DFT results

Within DFT (r2SCAN), Sr3Al2P4 (No. 15) is found to have a net magnetization of 0.0 μB/atom.

Within DD-r2SCANH with spin-orbit coupling, Rb2TiSb2S6 (No. 147) is found to have a DD-r2SCANH minimum direct gap minus fundamental gap of 0.06 eV.

Within DFT (r2SCAN), LiGaGe (No. 216) is found to have a calculated minimum direct band gap of 0.41 eV.

AgFeSe2 (No. 26) was studied in DFT (r2SCAN), where its V/N equals 24 A^3/atom.

Within DFT (PBE), Cs3Fe3O4(SeO3)2 (No. 5) is found to have an E_form of -1.3 eV atom⁻¹.

Within DFT (r2SCAN), Hf2AsTe (No. 160) is found to have an E_form of -0.8 eV atom⁻¹.

CoScTe (No. 216) was studied in DFT (PBE), where its ρ_calc equals 6.92 g cm⁻³, its energy relative to competing phases equals 24 meV atom⁻¹ and its E_coh equals 4.63 eV atom⁻¹.

BaCdH4 (I-42m) was studied in DFT (r2SCAN), where its net magnetization equals 0.0 μB/atom.